| Compound | Symmetry | System | Theory | Remark | Result | experiment |
|---|---|---|---|---|---|---|
| tetragonal Hf₅Co₄Ge | P4/mmm | - | PET-OMat-S (machine-learned potential) | - | softest optical mode frequency at q = 0 (negative if unstable) 23.35 cm-1 | - |
| tetragonal RbMgAgTe₂ | I4̄m2 | - | AM05 | without LO-TO splitting | highest phonon wavenumber at q = 0 (without LO–TO splitting) 253 cm-1 | - |
| orthorhombic Sr₂Fe₄GeP₃ | Amm2 | - | r2SCAN+rVV10 | - | D(E) averaged from about 0.2 eV below to about 0.2 eV above EF 0.537 states/eV per atom | - |
| wurtzite CdO | - | started as wurtzite | DFT-LDA | - | elastic constant C44 17.61 GPa; polycrystalline Poisson's ratio ν (Hill average) 0.436; longitudinal wave velocity of the polycrystalline aggregate 4.396 km s⁻¹; S-wave velocity of the polycrystalline material 1.482 km s⁻¹; Debye temperature from elastic wave velocities 201.6 K | CdO (Fm-3m): Debye temperature = 450 K |
| tetragonal EuAgTeF | P4/nmm | - | HSE06 hybrid DFT | - | net spin moment 1.75 μ_B/atom | - |
| orthorhombic CoNiAl₂ | Pmma | +2% biaxial strain in the (010) plane | r2SCAN meta-GGA | - | a-axis lattice constant 4.122 Å; lattice parameter b 2.761 Å; lattice parameter c 8.261 Å; crystal density 6.061 g/cc; mean NN distance 2.467 Å; shortest Co–neighbor distance in the first coordination shell 2.458 Å | - |
| V3CuN | Pm-3m | on the lattice of Co3CuN | r2SCAN meta-GGA | - | D(E) averaged from about 0.2 eV below to about 0.2 eV above EF 0.813 states/eV per atom; shear modulus (VRH average) 123.7 GPa; isotropic Young's modulus in the Voigt–Reuss–Hill (VRH) scheme 334.3 GPa; elastic constant C11 603.4 GPa; elastic constant C12 259.9 GPa; elastic constant C44 99.06 GPa | - |
| hexagonal TaMoSi | P6̄2m | - | LAK | - | theoretical energy gap 0.00 eV | - |